Au10BaSr (P6/mmm) / PBEsol / ΔH_f: -0.43 eV atom⁻¹
AsIn3P2 (Imm2) / PET-OMat-S (machine-learned potential) / ΔH_f: -0.23 eV atom⁻¹